Simulation summary

formula  symmetry  case  functional  remark  result
rock salt ThC  Fm3̄m  -  HISS  -  DOS within ~0.4 eV of E_F 0.184 states/eV per atom
Ag1 Co1  P3̄m1  -  WC  -  DOS within ~0.4 eV of E_F 0.705 states/eV per atom; spin polarization ratio near the Fermi energy -55.41 %; largest atomic spin magnetic moment 1.775 Bohr magnetons
B2 La3 N4(100) surface  Immm  thickness t = 3.6 Å  HSEsol+SOC  doubtful: it includes the strain energy of another functional's geometry  surface energy σ 1.1 J m⁻²
La3 Pd1(110) surface  Cmcm  thickness t = 3.7 Å  HSE06  -  computed band gap E_g 0.0 eV
Mg2NiCu3  R-3m  Zn substituting for Mg, 1 in 8  r2SCAN  -  DOS within ~0.4 eV of E_F 0.382 states/eV per atom
TcPdO4  P21/c  -  PBEsol  -  computed band gap E_g 0.0 eV
Al6 La2 Zn3(101̄0) surface  P6̄2m  thickness t = 13.4 Å  HSE06  -  DOS within ~0.2 eV of E_F 0.410 states/eV per atom
Au1 P4 Sn5  I4/mmm  -  PBEsol  -  E_f -0.1 eV/atom